Q: What does DFT-HSE06 give for SrHPO4 [P-1]?
A: The smallest HSE06 direct gap between the first and second conduction bands near the band edge (up to 5 eV) is 1.09 eV.

Q: What does DFT-HSE06 give for SrGa12O19 [P6_3mc]?
A: The smallest HSE06 direct gap between the first and second conduction bands near the band edge (up to 5 eV) is 0.27 eV.

Task: estimate the DFT-HSE06 result for Sr2GeO4 [I4/mmm] (carriers: electrons).
Answer: smallest HSE06 direct gap between the first and second conduction bands near the band edge (up to 5 eV) 2.19 eV

Task: estimate the DFT-HSE06 result for BaMg3Al2Ge2O10Cl2 [C2] (carriers: electrons).
Answer: smallest HSE06 direct gap between the first and second conduction bands near the band edge (up to 5 eV) 1.45 eV

Q: What does DFT-HSE06 give for Mg4Sb2O9 [P-3c1] (carriers: electrons)?
A: The smallest HSE06 direct gap between the first and second conduction bands near the band edge (up to 5 eV) is 0.82 eV.

Q: What does DFT-HSE06 give for BaGa4O7 [P6_3/m] (carriers: electrons)?
A: The smallest HSE06 direct gap between the first and second conduction bands near the band edge (up to 5 eV) is 0.98 eV.

Q: What does DFT-HSE06 give for orthorhombic antiperovskite Ba3SiO (carriers: electrons)?
A: The smallest HSE06 direct gap between the first and second conduction bands near the band edge (up to 5 eV) is 0.13 eV.

Task: estimate the DFT-HSE06 result for Zn3BeAl8O16 [P-4m2].
Answer: smallest HSE06 direct gap between the first and second conduction bands near the band edge (up to 5 eV) 2.50 eV

Task: estimate the DFT-HSE06 result for Tl2GeO3 [Cmc21].
Answer: smallest HSE06 direct gap between the first and second conduction bands near the band edge (up to 5 eV) 0.97 eV

Q: What does DFT-HSE06 give for BeGeN2 [Pbam]?
A: The smallest HSE06 direct gap between the first and second conduction bands near the band edge (up to 5 eV) is 1.32 eV.

Task: estimate the DFT-HSE06 result for Sn(SO4)2 [Pa-3] (carriers: electrons).
Answer: smallest HSE06 direct gap between the first and second conduction bands near the band edge (up to 5 eV) 2.58 eV

Q: What does DFT-HSE06 give for SrC2 [C2/m]?
A: The smallest HSE06 direct gap between the first and second conduction bands near the band edge (up to 5 eV) is 2.36 eV.